compound, space group, case, method, remark, result
CaCd2As2, P-3m1, "-1.5% biaxial strain in the (0001) plane, other dimensions held", HSE06@PBE, -, theoretical smallest direct gap 0.899 eV
MgZnSe2, R3m, -, PBE, without LO-TO splitting, highest zone-center phonon frequency 282 cm⁻¹
ordered PbZr0.5Ti0.5O3, No. 38, -, LDA, -, theoretical smallest direct gap 2.748 eV
RuTiCN, P63mc, -, PET-OMAD-S (machine-learned potential), -, volume 10.0 Å³ per atom